DFT results

At the DFT (r2SCAN) level, Re4OsAl3 (space group P4/mmm, tetragonal) shows a magnetic moment of 0.00 μB/atom.
According to DFT (r2SCAN), InAlSiSe4 (space group I-4, tetragonal) has a magnetic moment of 0.00 μB/atom.
According to DFT (r2SCAN), CaRhIrAs2 (space group I-4m2, tetragonal) has a magnetic moment of 0.00 μB/atom.
At the DFT (r2SCAN) level, K3OCl (space group R-3c, rhombohedral) shows a magnetic moment of 0.00 μB/atom.
At the DFT (r2SCAN) level, ZrTi2Zn2 (space group I4/mmm, tetragonal) shows a magnetic moment of 0.00 μB/atom.
At the DFT (r2SCAN) level, CeThNi4Al2 (space group P-6m2, hexagonal) shows a magnetic moment of 0.00 μB/atom.
At the DFT (r2SCAN) level, RhIrO4 (space group P-421m) (remark: the magnetic order is undecided) shows a magnetic moment of 0.00 μB/atom.
At the r2SCANh level, La2NCl2F (space group Ibam, orthorhombic) shows a magnetic moment of 0.00 μB/atom.
According to r2SCAN+rVV10, InGeTe2 (space group R-3m) has a magnetic moment of 0.00 μB/atom.
According to DFT (r2SCAN), TaVSi (space group P-62m) has a magnetic moment of 0.42 μB/atom.
At the DFT (r2SCAN) level, CsInTe2 (space group C2/c, monoclinic) shows a magnetic moment of 0.00 μB/atom.
According to r2SCAN+rVV10, K2Pb2TeSe2 (space group C2/c) has a magnetic moment of 0.00 μB/atom.
At the r2SCAN+rVV10 level, CsFeNbO4 (space group I-4) shows a magnetic moment of 0.00 μB/atom.
At the DFT (r2SCAN) level, double perovskite LiPr2OsO6 (remark: 4f moments left out) shows a magnetic moment of 0.00 μB/atom.
According to DFT-PBEsol, titanium monohydride (TiH) (space group Pnma, orthorhombic) has a magnetic moment of 0.00 μB/atom.
According to HSE06+D3, phosphorus triiodide (PI3) (space group P63, hexagonal) has a magnetic moment of 0.00 μB/atom.